Computed values

Task: estimate the PBE result for Ir2Co [P-3m1] (+1% biaxial strain parallel to (0001)).
Answer: average DOS within approximately ±0.2 eV of the Fermi level 1.152 states/eV per atom, average Fermi velocity 4.321 10⁵ m/s, spin polarisation near the Fermi level -18.55 %, maximum local spin moment 1.532 μ_B, strain energy per atom 5.489 meV/atom and mean in-plane stress (negative in compression) 6.481 GPa

Task: estimate the PW91 result for Au6CSi2 [P-62m].
Answer: average DOS within approximately ±0.2 eV of the Fermi level 0.343 states/eV per atom

Task: estimate the LDA (VWN) result for LiCu [R-3m].
Answer: average DOS within approximately ±0.2 eV of the Fermi level 0.339 states/eV per atom and average Fermi velocity 8.904 10⁵ m/s

Q: What does PBEsol give for α′-InAg3 (+1.5% biaxial strain parallel to (110))?
A: The average DOS within approximately ±0.2 eV of the Fermi level is 0.291 states/eV per atom, the average Fermi velocity is 12.24 10⁵ m/s, the strain energy per atom is 4.205 meV/atom and the mean in-plane stress (negative in compression) is 2.429 GPa.

Q: What does GFN1-xTB (tight binding) give for Ge4Si3C [Cm] (-1.2% biaxial strain in the (001) plane)?
A: The average DOS within approximately ±0.2 eV of the Fermi level is 0.184 states/eV per atom, the strain energy per atom is 2.493 meV/atom and the mean in-plane stress (negative in compression) is -1.628 GPa.

Task: estimate the LDA (VWN) result for Sc2ZrAs2Se2 [Pmmm] (+2% biaxial strain in the (001) plane).
Answer: average DOS within approximately ±0.2 eV of the Fermi level 0.387 states/eV per atom

Q: What does r2SCAN give for divanadium nitride [P-3m1]?
A: The average DOS within approximately ±0.2 eV of the Fermi level is 0.570 states/eV per atom and the average Fermi velocity is 4.084 10⁵ m/s.

Q: What does PBEsol give for Ge3C [Pmn2_1]?
A: The average DOS within approximately ±0.2 eV of the Fermi level is 0.085 states/eV per atom.

Q: What does r2SCAN give for MoTaN [R3m]?
A: The average DOS within approximately ±0.2 eV of the Fermi level is 0.592 states/eV per atom and the average Fermi velocity is 3.895 10⁵ m/s.

Q: What does LDA (VWN) give for MoW2 [P-3m1]?
A: The average DOS within approximately ±0.2 eV of the Fermi level is 0.524 states/eV per atom and the average Fermi velocity is 7.536 10⁵ m/s.

Q: What does PBE+D4 give for Al2Ga2N3As [P3m1] (+1% uniaxial deformation along [11-20])?
A: The average DOS within approximately ±0.2 eV of the Fermi level is 0.160 states/eV per atom, the strain energy per atom is 0.477 meV/atom and the stress along the uniaxial loading direction (positive for tension) is 1.561 GPa.

Q: What does r2SCAN give for PbC [P63/mmc]?
A: The average DOS within approximately ±0.2 eV of the Fermi level is 0.427 states/eV per atom and the average Fermi velocity is 7.464 10⁵ m/s.